First-principles data

Within DFT (r2SCAN), an In atom occupying a Si lattice site (next to 3 Ge, 2 Si and 5 W) in orthorhombic W$_{3}$GeSi$_{5}$ (Fmm2) (1 of 15 replaced) is found to have a DOS near E$_{F}$ (about ±0.4 eV) of 0.167 states/eV per atom. Within DFT (r2SCAN), a neutral Cu vacancy (6-fold site) in hexagonal SrCu$_{5}$ (P6/mmm) (36-atom supercell at +3% (0001) epitaxial strain) is found to have a DOS near E$_{F}$ (about ±0.4 eV) of 0.382 states/eV per atom.